First-principles data

* Al2TaNbS8 (aluminum tantalum niobium sulfide) (Immm): LDA volume 18.9 A^3/atom
* K2MnCl4Br2 (I4/mmm), +2.4% biaxial strain in the (001) plane: r2SCAN volume 27.6 A^3/atom
* Hf4Fe intermetallic (I4/m), at 6 GPa: r2SCAN volume 18.7 A^3/atom
* Ga5As2Sb3 (Imm2): PET-OMAD-S (machine-learned potential) volume 26.1 A^3/atom
* Sc4P3Se (Pm-3m): LDA volume 17.9 A^3/atom
* CmNi2 (Fd-3m): PBEsol (remark: not the ground state) volume 14.7 A^3/atom
* LaPt5Al2 intermetallic (I4/mmm): optB88-vdW volume 17.1 A^3/atom
* Ga4AlSb3As2 (Imm2): AM05 volume 26.4 A^3/atom